Formula & System & Method & Remark & Activation energy (Ea) relative to the adsorbed reactant state [eV] & Apparent activation energy relative to the gas-phase reactant [eV] \\
\hline
reaction MeCpH* → (MeCp)* + H* on Al/Sc-terminated Al3Sc(111) & MeCpH: 1-methylcyclopentadiene & r2SCAN+rVV10//rev-vdW-DF2 & the same calculation in rev-vdW-DF2 missed its lab check & 0.29 & -1.05 \\